Simulation summary

## Ag₂Au₂SiSe₄ (space group C2)
r2SCAN+rVV10 results
bulk modulus B_0: 38 GPa

## strontium orthosilicate (Sr₂SiO₄) (space group P2₁/c)
DFT-r2SCAN results
bulk modulus B_0: 88 GPa

## MgZn2As2 (space group I41/acd)
r2SCAN+rVV10 results
bulk modulus B_0: 64 GPa

## NiCd (space group Fd3̄m)
DFT-r2SCAN results
bulk modulus B_0: 106 GPa

## K₅CaNi₆O₁₂ (space group P1)
r2SCAN+U results
bulk modulus B_0: 63 GPa

## Li₃B₄C₄ (space group P2/m)
DFT-r2SCAN results
bulk modulus B_0: 134 GPa

## Hg₂Ni₃SbO₈ (space group P4₃2₁2)
r2SCAN+U results
bulk modulus B_0: 151 GPa

## lead nickelate (PbNiO₃) (space group R3̄)
r2SCAN+U results
bulk modulus B_0: 157 GPa

## Sc₃BN (space group P3m1)
DFT-r2SCAN results
bulk modulus B_0: 103 GPa

## InGaSe₂ (space group P6̄m2)
r2SCAN+rVV10 results
bulk modulus B_0: 29 GPa

## TlTe (space group Fm-3m)
DFT-r2SCAN results
bulk modulus B_0: 37 GPa

## Zn₂GeP₂Se (space group I4̄m2)
DFT-r2SCAN results
bulk modulus B_0: 77 GPa

## Pb7Mn2Si6O21 (space group R-3)
DFT-r2SCAN results
bulk modulus B_0: 54 GPa

## Pt₄ZnSi₃ (space group Pm)
DFT-r2SCAN results
bulk modulus B_0: 180 GPa

## Mg6Ti3C2O7 (space group P-3m1)
DFT-r2SCAN results
bulk modulus B_0: 188 GPa

## VRe (space group Pm3̄m)
DFT-r2SCAN results
bulk modulus B_0: 305 GPa

## KCu₄Se₃ (space group P4/mmm)
DFT-r2SCAN results
bulk modulus B_0: 46 GPa

## LiCoO2 (space group Pnma)
DFT-r2SCAN results
bulk modulus B_0: 193 GPa
expt.: LiCoO2 (R-3m): bulk modulus 149 GPa

## Ac₂HPO₂ (space group Cmcm)
r2SCAN+D4 results
bulk modulus B_0: 86 GPa

## Mg₃W₂Mo₃N₁₀ (space group R3m)
DFT-r2SCAN results
bulk modulus B_0: 291 GPa

## La3NiO (space group Pnma)
DFT-r2SCAN results
bulk modulus B_0: 67 GPa

## NaBiTe₂ (space group R3̄m)
r2SCAN+rVV10 results
bulk modulus B_0: 32 GPa

## KSr3Ti2Ta2O12 (space group P-4m2)
DFT-r2SCAN results
bulk modulus B_0: 191 GPa

## Ge4TeO11 (space group P-1)
DFT-r2SCAN results
bulk modulus B_0: 200 GPa